First-principles data

When the aqueous cleavage of the Si-N bond of Si(OH)F2-NHSiH3 (a cluster model of silicon nitride) by HF2⁻ (3 further explicit waters, etchant at 1 mol/L, associative path) is calculated with ωB97M-V/SMD//B3LYP-D4 (remark: this method missed its lab check), the G(reactant complex) − G(separated reactants) at 25 °C is 12.2 kJ mol⁻¹, the Gibbs free energy of the first transition state (Si-F bond formation) relative to the separated reactants at 25 °C is 20.2 kJ mol⁻¹, the Gibbs free energy at 25 °C of adduct intermediate Int1 referenced to the infinitely separated reactants is -3.1 kJ mol⁻¹, the Gibbs free energy of the second transition state (H transfer) relative to the separated reactants at 25 °C is 2.3 kJ mol⁻¹, the Gibbs free energy of the second intermediate (adduct) relative to the separated reactants at 25 °C is -9.2 kJ mol⁻¹ and the Gibbs free energy change from the separated reactants to the product complex at 25 °C is -50.6 kJ mol⁻¹. When RuO(CH2CHCHCH2)* → RuO* + CH2CHCHCH2* on Ru(10-11) is calculated with r2SCAN+rVV10//rev-vdW-DF2 (remark: this method puts whole depositions too far uphill), the ΔE_rxn (species adsorbed separately) is -0.18 eV. We ran rev-vdW-DF2 on Mo(CH2CHCH)Cp(CO)2 adsorbed on Mo(110) and found that its minimum Mo-Mo bond length between adsorbate and surface is 2.68 Å, its smallest bond length between C of the adsorbate and Mo of the surface is 2.14 Å, its smallest bond length between H of the adsorbate and Mo of the surface is 2.07 Å, its smallest bond length between O of the adsorbate and Mo of the surface is 2.07 Å, its maximum Mo–C bond distance in the adsorbate is 2.46 Å and its maximum C-C bond length within the adsorbate is 1.46 Å. When AlCl3 adsorbed at the bare (100) facet of MgO (associative (non-dissociative) adsorption at 0.71 nm⁻²) is calculated with RPA@PBEsol//r2SCAN+rVV10 (remark: not checked against measurements; counts from the monomer, though the vapour can be largely dimers), the E_ads (negative for stable adsorption) is -2.58 eV. When the reaction Hf(NMe2)4 → Hf(NMe2)3* + NMe2* (Hf(NMe2)4 = tetrakis(dimethylamido)hafnium) at a full inhibitor layer of diethyl sulfide (bound by Et2S → C2H5S* + C2H5*; 2.7 per nm²) on clean W(110) (10 Pa gas pressure, 1.48 nm² cell) is calculated with transition-state theory on r2SCAN+rVV10 (remark: not checked against measurements; the inhibitors move aside, over an unknown barrier; the product can fall back, so it assumes a further step that takes 1 s; with estimated vibrations), the log10(r_net / s⁻¹) per site at 150 °C, competing reactions neglected is -32.0, the log10(r_net / s⁻¹) per site at 250 °C, competing reactions neglected is -29.7 and the log10(r_net / s⁻¹) per site at 350 °C, competing reactions neglected is -28.1. We ran harmonic transition-state theory on RPBE//rev-vdW-DF2 on CH2C(CH)N* → CH2CCH* + N* on the Al-terminated θ-CuAl2(001) surface (remark: the surface itself rearranges) and found that its log10 k_fwd (s⁻¹) at 200 °C is -0.3, its log10 k_fwd (s⁻¹) at 300 °C is 2.2 and its log10 k_fwd (s⁻¹) at 400 °C is 3.9. We ran DD-PBE0 on HSE06 geometries on substitutional phosphorus on the aluminum site (P_Al) in wurtzite AlN (charge state -3, total spin 1/2, approximate point group C1) (remark: this charge is never the stable one) and found that its net spin magnetization summed over all Al sites is 0.14 electrons, its net spin magnetization summed over all N sites is 0.34 electrons and its net spin magnetization summed over all P sites is 0.52 electrons. We ran RPBE on rescaled r2SCAN geometries on a free-standing 0.76 nm thick (110) film of Cu (Fm-3m) (6 atomic layers, with 5.5 F atoms/nm² adsorbed in an ordered layer on the top face, 300 K, current along [001]) (remark: not checked against measurements) and found that its ballistic conductance normalised to width is 8.00 G₀/nm, its Sharvin conductance per unit cross section G_Sh/A is 0.795 ×10¹⁵ S/m², its ballistic conductance per area normalized to the bulk value is 0.757, its bulk-normalized conductivity (CRTA, same τ as bulk) is 0.552 and its G_bal/G_bal,clean along the same crystal direction is 0.812. When the initial uptake of bis(ethylcyclopentadienyl)ruthenium after the inhibitor hexanethiol (100 Pa; a layer with a one-molecule gap in each cell wherever it stays) on bare Cu(111) versus methylated amorphous SiO2 (a model of SiOCH), with 2.8 Si-CH3 and 1.4 OH per nm² (precursor at 10 Pa) is calculated with transition-state theory on rev-vdW-DF2//r2SCAN+rVV10 (no better than guessing on published processes) (remark: this method missed its lab check on sticking probabilities; first steps on ideal surfaces, not a film's selectivity; one patch of a glass that a learned potential made; the slab may have a lower form; this approach missed its lab check on selectivity; uptake on Cu(111) is rough; uptake on SiOCH may be too high), the orders of magnitude by which uptake on Cu(111) is faster than on SiOCH at 250 °C is -11.4. We ran rev-vdW-DF2 on r2SCAN+rVV10 geometries on the reaction Ta-N + H2O → Ta-OH + H-N of one molecule with one Ta-N bond in a-Ta3N5 (via the lowest-energy TS located among the bonds studied) (remark: barely checked against measurements; a learned potential made the glass; probably about 0.2 eV too low, to judge by coupled cluster on molecules; the search is unsure in glasses with a metal; the molecule may have easier ways to react; the attacked bond doesn't fully break) and found that its E_TS − E(lowest state of the molecule beside the bond) is 0.05 eV. We ran DD-PBE0 on HSE06 geometries on Y on Si's site in β-Si3N4 (P63/m) (charge +1, spin 1, about Cs symmetry) and found that its net spin magnetization summed over all N sites is 2.00 electrons, its net spin magnetization summed over all Si sites is 0.00 electrons and its net spin magnetization summed over all Y sites is 0.00 electrons. We ran r2SCAN+rVV10 on Sn(NMe2)4 adsorbed on dried amorphous SiO2, with strained, exposed Si and 1.4 free OH per nm² (associative (non-dissociative) adsorption at 0.69 nm⁻²) (remark: one small patch, and a learned potential made the glass; the surface is metastable, as it has a lower form) and found that its shortest Sn_ads–O_surf bond distance is 2.05 Å, its shortest N_ads–Si_surf bond distance is 1.84 Å, its maximum adsorption-induced Sn–N bond length change is 0.305 Å, its maximum adsorption-induced C–N bond length change is 0.035 Å and its maximum adsorption-induced C–H bond length change is -0.018 Å.